DFT results

Compound; Symmetry; System; Functional; Remark; Result
In2PAs; P3m1; -1.5% uniaxial strain along [0001], other dimensions held; DFT-LDA; -; "energy difference ΔE with respect to the unstrained lattice 2.231 meV/atom; stress along the uniaxial loading direction (positive for tension) -1.885 GPa"
ordered W0.5Mo0.5N; Pnnm; biaxially strained by -0.8% in the (001) plane; DFT (PBE); doubtful; energy difference ΔE with respect to the unstrained lattice 2.995 meV/atom
delafossite copper indium oxide; -; biaxially strained by -1.6% in the (11-20) plane; SevenNet-l3i5 (machine-learned potential); -; "energy difference ΔE with respect to the unstrained lattice 5.581 meV/atom; average in-plane stress (σxx + σyy)/2 (tensile > 0) -3.973 GPa"
tetragonal bismuth(III) oxybromide; -; uniaxially strained by +0.75% along [100]; rev-vdW-DF2; -; "energy difference ΔE with respect to the unstrained lattice 0.306 meV/atom; stress along the uniaxial loading direction (positive for tension) 0.615 GPa"
Mg3Cd; Pm-3m; +2.4% uniaxial strain along [001], other dimensions held; CHGNet 0.3.0 (machine-learned potential); -; "energy difference ΔE with respect to the unstrained lattice 1.474 meV/atom; stress along the uniaxial loading direction (positive for tension) 0.910 GPa"
ordered In0.5Al1.5O3; R32; +2% biaxial strain parallel to (0001), zero out-of-plane strain; DFT (PBEsol); -; "energy difference ΔE with respect to the unstrained lattice 12.51 meV/atom; average in-plane stress (σxx + σyy)/2 (tensile > 0) 10.39 GPa"
tetragonal strontium titanium trioxide; I4/mcm; uniaxially strained by +1% along [001]; PET-OMat-S (machine-learned potential); -; "energy difference ΔE with respect to the unstrained lattice 0.859 meV/atom; stress along the uniaxial loading direction (positive for tension) 2.280 GPa"
Mg4AuBi2Sb3; Pm; -1.2% uniaxial strain along [100]; DFT (PBE); -; "energy difference ΔE with respect to the unstrained lattice 0.277 meV/atom; stress along the uniaxial loading direction (positive for tension) -0.252 GPa"
NaSrIn3P4; P-43m; biaxially strained by +2% in the (001) plane; PET-OMAD-S+D3(BJ) (machine-learned potential); -; "energy difference ΔE with respect to the unstrained lattice 4.636 meV/atom; average in-plane stress (σxx + σyy)/2 (tensile > 0) 1.364 GPa"
Ba2TiSnO6; P4/mmm; +3% biaxial strain in the (001) plane; rigid-ion Morse (force field); -; "energy difference ΔE with respect to the unstrained lattice 17.49 meV/atom; average in-plane stress (σxx + σyy)/2 (tensile > 0) 6.613 GPa"
CoAuSn8; C222; uniaxial ε_[100] = -3%, ε⊥ = 0; SevenNet-0 (machine-learned potential); -; "energy difference ΔE with respect to the unstrained lattice 5.657 meV/atom; stress along the uniaxial loading direction (positive for tension) -2.515 GPa"
ordered Sn0.75Si0.25O2; R-3; biaxially strained by -3% in the (10-10) plane; PET-OMat-S (machine-learned potential); -; "energy difference ΔE with respect to the unstrained lattice 26.80 meV/atom; average in-plane stress (σxx + σyy)/2 (tensile > 0) -14.40 GPa"
ordered Sn0.5Ge0.25Si0.25; C2/m; biaxially strained by +3% in the (100) plane; DFT-LDA; -; "energy difference ΔE with respect to the unstrained lattice 18.94 meV/atom; average in-plane stress (σxx + σyy)/2 (tensile > 0) 3.649 GPa"
Cd2Zn3SeTe4; R3m; -1.6% uniaxial strain along [1-100]; Stillinger-Weber (force field); -; "energy difference ΔE with respect to the unstrained lattice 1.479 meV/atom; stress along the uniaxial loading direction (positive for tension) -0.973 GPa"
ordered SnS0.8Se0.2; Immm; biaxially strained by -2% in the (001) plane; DFT (PBE); -; "energy difference ΔE with respect to the unstrained lattice 6.835 meV/atom; average in-plane stress (σxx + σyy)/2 (tensile > 0) -2.111 GPa"
ordered Mg0.5Hg0.5Se; P3m1; uniaxially strained by -0.75% along [1-100]; vdW-DF-cx; -; "energy difference ΔE with respect to the unstrained lattice 0.187 meV/atom; stress along the uniaxial loading direction (positive for tension) -0.275 GPa"
wurtzite Si0.5Ge0.5; P63mc; +3.6% biaxial strain parallel to (0001), zero out-of-plane strain; DFT-LDA; -; "energy difference ΔE with respect to the unstrained lattice 34.30 meV/atom; average in-plane stress (σxx + σyy)/2 (tensile > 0) 6.808 GPa"
C54 TiSi2; Fddd; +1% biaxial strain in the (001) plane; SevenNet-l3i5 (machine-learned potential); -; "energy difference ΔE with respect to the unstrained lattice 2.394 meV/atom; average in-plane stress (σxx + σyy)/2 (tensile > 0) 2.666 GPa"
NbWSi4; Amm2; +2.25% biaxial strain in the (010) plane, other dimensions held; PET-OMat-S (machine-learned potential); -; "energy difference ΔE with respect to the unstrained lattice 16.89 meV/atom; average in-plane stress (σxx + σyy)/2 (tensile > 0) 7.933 GPa"
YScAlN3; Imm2; uniaxially strained by +2.4% along [001]; DFT-LDA; -; "energy difference ΔE with respect to the unstrained lattice 7.295 meV/atom; stress along the uniaxial loading direction (positive for tension) 8.650 GPa"
rhombohedral diindium trioxide; -; biaxially strained by +3% in the (0001) plane; CHGNet 0.3.0 (machine-learned potential); -; "energy difference ΔE with respect to the unstrained lattice 15.28 meV/atom; average in-plane stress (σxx + σyy)/2 (tensile > 0) 6.351 GPa"
ordered Ta0.5Nb0.5N; P-6; -1.5% biaxial strain parallel to (0001), zero out-of-plane strain; DFT (PBEsol); -; "energy difference ΔE with respect to the unstrained lattice 12.60 meV/atom; average in-plane stress (σxx + σyy)/2 (tensile > 0) -11.98 GPa"
boron nitride; -; nanosheet, uniaxial strain εxx = -2.4%, x ∥ shortest lattice vector; PET-MAD-S 1.6 (machine-learned potential); -; "energy difference ΔE with respect to the unstrained lattice 12.49 meV/atom; 2D uniaxial stress σ (positive in tension) -6.372 N/m"
2H Cu3Al martensite; -; -3% biaxial strain parallel to (001), zero out-of-plane strain; r2SCAN meta-GGA; doubtful; energy difference ΔE with respect to the unstrained lattice 26.22 meV/atom
BiSbSe3; -; nanosheet, biaxial in-plane strain ε = +2%; MACE-MPA-0 (machine-learned potential); -; "energy difference ΔE with respect to the unstrained lattice 4.972 meV/atom; average in-plane stress σ2D (+ tensile, − compressive) 1.295 N/m"
ZrV5CN5; P3m1; biaxially strained by -1% in the (0001) plane; PET-OMat-S (machine-learned potential); -; "energy difference ΔE with respect to the unstrained lattice 3.571 meV/atom; average in-plane stress (σxx + σyy)/2 (tensile > 0) -6.229 GPa"
ordered CoGe0.5Si0.5; P21; uniaxially strained by +1.5% along [100]; DFT (PBEsol); -; "energy difference ΔE with respect to the unstrained lattice 1.858 meV/atom; stress along the uniaxial loading direction (positive for tension) 3.519 GPa"
rutile vanadium(IV) oxide; -; [001], [110] shear strain component = +0.75%; CHGNet 0.3.0 (machine-learned potential); doubtful: it relaxed to a cell whose proportions differ from the given one's by over 8%; "energy difference ΔE with respect to the unstrained lattice 0.087 meV/atom; shear stress τ 0.407 GPa"
V2WMoS8; Pmm2; -1.5% biaxial strain in the (010) plane; PBE+D3(BJ); -; "energy difference ΔE with respect to the unstrained lattice 6.277 meV/atom; average in-plane stress (σxx + σyy)/2 (tensile > 0) -4.022 GPa"
ordered TlCl0.5I0.5; Amm2; biaxially strained by -1.6% in the (001) plane; optB88-vdW; -; "energy difference ΔE with respect to the unstrained lattice 3.086 meV/atom; average in-plane stress (σxx + σyy)/2 (tensile > 0) -0.894 GPa"
LuBiAl2O6; R3; biaxially strained by -2.4% in the (0001) plane; SevenNet-0 (machine-learned potential); -; "energy difference ΔE with respect to the unstrained lattice 16.53 meV/atom; average in-plane stress (σxx + σyy)/2 (tensile > 0) -10.39 GPa"
Ti3Nb2C2N3; Imm2; biaxially strained by -2.25% in the (001) plane; MACE-MPA-0 (machine-learned potential); -; "energy difference ΔE with respect to the unstrained lattice 19.66 meV/atom; average in-plane stress (σxx + σyy)/2 (tensile > 0) -14.08 GPa"